With GGA-PBEsol, we obtain for the strontium palladium oxide Sr<sub>2</sub>PdO<sub>4</sub> (Cmmm) (remark: without LO-TO splitting) a maximum zone-center phonon frequency (no LO-TO splitting) of 497 cm-1.